DFT results

Crystal & Symmetry & System & Functional & Remark & Surface formation energy [J m-2] \\
\hline
BaBi2O5 & Cmcm & (001) surface & r2SCAN & perhaps lowered by a distortion & 0.42 \\
Gd$_2$Si$_2$O$_7$ (gadolinium pyrosilicate) & P2$_1$/c & (001) surface plane & r2SCAN & - & 0.87 \\